DFT results

## hexagonal Ag3 As2 Ca3 P1 (P6̄2m, No. 189)
PET-MAD-S 1.6 (machine-learned potential) results
isotropic shear modulus μ (Hill approximation): 39.77 GPa
modulus of elasticity (Hill average): 98.89 GPa
C11: 114.2 GPa
C12: 39.93 GPa
C13: 37.16 GPa
C33: 121.0 GPa

## orthorhombic TiO₂ (titanium oxide) (Pnma, No. 62)
HSE results
calculated smallest direct gap: 4.688 eV
experimental value: TiO2 (anatase, I41/amd): smallest direct gap = 3.5 eV

## monoclinic Ga₂O₃(100) surface, 11.9 Å thin film
GGA-PBE results
remark: doubtful: it includes the strain energy of another functional's geometry
surface formation energy: 0.42 J/m^2

## rhombohedral Ge1 Sb2 Se1 Te3 (R3m, No. 160)
r2SCAN+rVV10 results
hole effective mass (harmonic mean over directions): 0.089 m₀